Simulation summary

| Crystal | Space group | Method | Result |
|---|---|---|---|
| orthorhombic Au3NbTe2Se2 | Cmm2 | r2SCAN+rVV10 shifted to the HSE06 gap | long-wavelength refractive index 3.11; electronic part of the relative permittivity (εel) 9.68; refractive index at a wavelength of 589 nm 4.09; long-wavelength Δn 0.082; birefringence at a wavelength of 589 nm 0.020; photon energy at which the direct absorption coefficient reaches 1 μm⁻¹ 1.91 eV |
| FrPaB2O6 | Pmn21 | r2SCAN shifted to the HSE06 gap + SOC | long-wavelength refractive index 1.69; electronic part of the relative permittivity (εel) 2.87; refractive index at a wavelength of 589 nm 1.72; long-wavelength Δn 0.027; birefringence at a wavelength of 589 nm 0.030; Abbe value 46 |
| monoclinic Na3Nd2ErTe6 | C2/m | r2SCAN+rVV10 shifted to the HSE06 gap | long-wavelength refractive index 2.64; electronic part of the relative permittivity (εel) 6.95; refractive index at a wavelength of 589 nm 3.01; long-wavelength Δn 0.177; birefringence at a wavelength of 589 nm 0.332; photon energy at which the direct absorption coefficient reaches 1 μm⁻¹ 2.72 eV |
| tetragonal RaYCuFeO5 | P4mm | r2SCAN+U shifted to the HSE06 gap | long-wavelength refractive index 2.20; electronic part of the relative permittivity (εel) 4.82; refractive index at a wavelength of 589 nm 2.34; long-wavelength Δn 0.271; birefringence at a wavelength of 589 nm 0.407; Abbe value 8.5 |
| CsYMnBr6 | P312 | r2SCAN+U+rVV10 shifted to the HSE06 gap | long-wavelength refractive index 1.74; electronic part of the relative permittivity (εel) 3.01; refractive index at a wavelength of 589 nm 1.77; long-wavelength Δn 0.011; birefringence at a wavelength of 589 nm 0.013; Abbe value 30 |
| La2P3N7 | C2/c | r2SCAN shifted to the HSE06 gap | long-wavelength refractive index 2.22; electronic part of the relative permittivity (εel) 4.92; refractive index at a wavelength of 589 nm 2.27; long-wavelength Δn 0.090; birefringence at a wavelength of 589 nm 0.101; Abbe value 31 |
| trigonal Ca5Ta4O15 | P-3c1 | r2SCAN shifted to the HSE06 gap | long-wavelength refractive index 2.02; electronic part of the relative permittivity (εel) 4.09; refractive index at a wavelength of 589 nm 2.07; long-wavelength Δn 0.094; birefringence at a wavelength of 589 nm 0.100; Abbe value 34 |
| rhombohedral SnSiO3 | R-3 | r2SCAN+rVV10 shifted to the HSE06 gap | long-wavelength refractive index 2.05; electronic part of the relative permittivity (εel) 4.20; refractive index at a wavelength of 589 nm 2.13; long-wavelength Δn 0.068; birefringence at a wavelength of 589 nm 0.099; photon energy at which the direct absorption coefficient reaches 1 μm⁻¹ 3.90 eV |